First-principles data

Calculations on Mg5Y (C2/m) with r2SCAN yield a density ρ of 2.384 g/cm3, a mean nearest-neighbour distance of 3.096 Å, an a-axis lattice constant of 11.83 Å, a lattice constant b of 3.724 Å, a cell length c of 6.987 Å and a lattice parameter β (conventional cell) of 107.8 deg.
Calculations on MnV7 (I4/mmm) with r2SCAN yield a density ρ of 6.676 g/cm3, a mean nearest-neighbour distance of 2.535 Å, an a-axis lattice constant of 4.163 Å, a cell length c of 11.81 Å and a Mn-site bond length averaged over the 8 nearest neighbours of 2.527 Å.
Calculations on BeMg3S4 (P-43m) with HSE06 yield a density ρ of 2.149 g/cm3, a mean nearest-neighbour distance of 2.264 Å, an a-axis lattice constant of 5.456 Å and a Mg-site bond length averaged over the 4 nearest neighbours of 2.437 Å.
With PBEsol, we obtain for beryllium oxide (Fm-3m) a density ρ of 3.494 g/cm3, a mean nearest-neighbour distance of 1.811 Å, an a-axis lattice constant of 3.623 Å and a shortest distance between beryllium and a neighbouring atom of 1.811 Å. As measured, BeO (P63mc) has a density of 3.03 g/cm³ (293 K).